We ran r2SCAN+rVV10 on the reaction O-H* + Ti(NMe2)4 → O-Ti(NMe2)3* + HNMe2 (Ti(NMe2)4 = tetrakis(dimethylamido)titanium) at a full inhibitor layer of bis(dimethylamino)dimethylsilane (bound by SiMe2(NMe2)2 + H* → SiC4H12N* + C2H7N; 2.1 per nm²), less one molecule per cell, on amorphous SiO₂ surface with an OH density of 4.1 nm⁻² (1.45 nm² cell) (remark: one patch of a glass that a learned potential made; the reference layer relaxed to a lower form; the slab has a lower form) and found that its dTS(H–N), reacting atoms is 1.28 Å, its dTS(Ti–O), reacting atoms is 3.83 Å, its dTS(O–H), reacting atoms is 1.20 Å and its dTS(Ti–N), reacting atoms is 2.06 Å.

We ran r2SCAN+rVV10 on the reaction N-H* + Hf(NMe2)4 → N-Hf(NMe2)3* + HNMe2 (Hf(NMe2)4 = tetrakis(dimethylamido)hafnium) at a full inhibitor layer of benzotriazole (bound by benzotriazole + NH2* → C6H4N3* + NH3; 3.4 per nm²), less one molecule per cell, on amorphous Si3N4 with 4.3 NH2 and 4.3 NH per nm² (1.16 nm² cell) (remark: one patch of a glass that a learned potential made; the slab has a lower form) and found that its reacting hydrogen–nitrogen distance at the transition state, shortest of 4 is 1.01 Å, its reacting H-N distance at the transition state, longest of 4 is 3.64 Å, its shorter of the two reacting Hf-N distances at the TS is 2.16 Å and its larger reactive Hf-N separation at the transition state is 2.83 Å.

We ran r2SCAN+rVV10 on the reaction O-H* + Hf(NMe2)4 → O-Hf(NMe2)3* + HNMe2 (Hf(NMe2)4 = tetrakis(dimethylamido)hafnium) at a full inhibitor layer of 3-hexyne (bound by hexyne + H* → C6H11*; 2.5 per nm²) on amorphous HfO₂ surface with an OH density of 6.7 nm⁻² (1.19 nm² cell) (remark: a surface atom is drawn up, over an unknown barrier; an unconfirmed saddle; one patch of a glass that a learned potential made) and found that its dTS(H–N), reacting atoms is 1.52 Å, its dTS(Hf–O), reacting atoms is 2.35 Å, its dTS(O–H), reacting atoms is 1.07 Å and its dTS(Hf–N), reacting atoms is 2.18 Å.